## tetragonal lanthanum iron aluminum carbide La$_{2}$FeAlC (space group #123)
r2SCAN meta-GGA results
transverse speed of sound in a polycrystal: 2.498 km/s
elastic Debye temperature: 293.8 K